At the DFT (r2SCAN) level, GeBiTe3 (P21/m, #11) shows a DOS near EF (about ±0.4 eV) of 0.480 states/eV per atom.